compound & case & functional & remark & result \\
\hline
S guest atoms at the symmetric (11$\bar{2}$3)[1$\bar{1}$00] tilt boundary of hcp Ru & solute coverage 1.21 atoms/nm² & RPBE & the same calculation in r2SCAN missed its lab check & ΔE$_{seg}$ of the lowest-energy segregation site vs. the most stable bulk Ru site (negative = favourable) -1.96 eV \\
Hf interface diffusion at the Ru(0001) ∥ TiN(111) CSL interface (Ti termination) & 16:13 coincidence cell, rotation angle 13.9°, TiN strained by 0.3% and 0.3% & RPBE & the same calculation in r2SCAN missed its lab check; an idealized interface & segregation energy referenced to the solute's lowest-energy site in bulk Ru (negative values favor segregation) -0.27 eV \\